Formula & Symmetry & Case & Functional & Nearest-neighbour distance d$_{NN}$ of Cu (neighbour: S), charge 0 [Å] & Magnitude of the Cu displacement from its lattice site for defect charge 0 [Å] & Nearest-neighbour distance d$_{NN}$ of Cu (neighbour: S), charge -1 [Å] & Magnitude of the Cu displacement from its lattice site for defect charge -1 [Å] \\
\hline
S$_{3}$SeZn$_{4}$ & P-43m & Cu replacing Zn, ordered alloy & HSE06 & 2.31 & 0.07 & 2.31 & 0.08 \\